formula & system & functional & remark & isotropic ¹⁷O hyperfine coupling a [MHz] & axial ¹⁷O hyperfine coupling b (A∥ = a + 2b) [MHz] \\
\hline
rutile GeO2 & Mo_Ge, charge 0, spin 1, about D2h symmetry, nucleus: O with 3 Ge at 1.87 to 1.92 Å, 3.46 Å from the atom with the most spin, mean of 4 alike & r2SCAN on HSE06 geometries & in a test radical the isotropic part was over 25% off the all-electron value & -3.91 & -0.32 \\
m-HfO2 & Pd_Hf, charge +2, spin 1, about C1 symmetry, nucleus: O with 1 Pd at 2.10 Å and 3 Hf at 2.20 to 2.46 Å, 3.14 Å from the atom with the most spin & r2SCAN on HSE06 geometries & in a test radical the isotropic part was over 25% off the all-electron value & -7.11 & -4.96 \\